DFT results

Within r2SCAN+rVV10, ZrO₂:Ti (Pca2₁, Ti on 6.25% of cation sites) ((001) film at -1% biaxial strain, one quasi-random Zr30Ti2O64 cell) is found to have a ⟨Z*⟩ of Ti of 5.28 e, a ⟨Z*⟩ of Zr of 5.40 e and a ⟨Z*⟩ of O of -2.70 e.

polar orthorhombic (Pca21) ZrO2 with Ti on 25% of the cation sites (stress-free, one quasi-random Zr24Ti8O64 cell) was studied in r2SCAN+rVV10, where its ⟨Z*⟩ of Ti equals 5.44 e, its ⟨Z*⟩ of Zr equals 5.47 e and its ⟨Z*⟩ of O equals -2.73 e.

the P21/c monoclinic phase of Hf₀.₅Zr₀.₅O₂ with Ti dopants occupying 12.5% of cation sites (clamped to the polar phase's (111) plane at 0% biaxial strain, in its own lowest orientation, one quasi-random Hf14Zr14Ti4O64 cell) was studied in r2SCAN+rVV10 (remark: the monoclinic phase is strongly distorted), where its ⟨Z*⟩ of Ti equals 5.36 e, its ⟨Z*⟩ of Hf equals 5.28 e, its ⟨Z*⟩ of Zr equals 5.38 e and its ⟨Z*⟩ of O equals -2.67 e.

tetragonal ZrO₂:Ti (P42/nmc, Ti at 3.12% of cations) (stress-free, one quasi-random Zr31TiO64 cell) was studied in r2SCAN+rVV10, where its ⟨Z*⟩ of Ti equals 5.02 e, its ⟨Z*⟩ of Zr equals 5.46 e and its ⟨Z*⟩ of O equals -2.72 e.

the P21/c monoclinic phase of Hf₀.₅Zr₀.₅O₂ with Ti dopants occupying 6.25% of cation sites (stress-free, one quasi-random Hf15Zr15Ti2O64 cell) was studied in r2SCAN+rVV10, where its ⟨Z*⟩ of Ti equals 5.13 e, its ⟨Z*⟩ of Hf equals 5.21 e, its ⟨Z*⟩ of Zr equals 5.28 e and its ⟨Z*⟩ of O equals -2.62 e.